We ran rev-vdW-DF2 on the transition-state structure for N diffusing into RuAl(100) (Al termination) (the most weakly bound atom of an adsorbed layer of 9.8 N atoms/nm² (7 per cell), with the others left on the surface, between its most stable site on the surface and that up to 2.15 Å deep) and found that its vibrational frequency of N in the fixed host (lower of two modes across the path) is 290 cm⁻¹ and its vibrational frequency of N in the fixed host (higher of two modes across the path) is 920 cm⁻¹.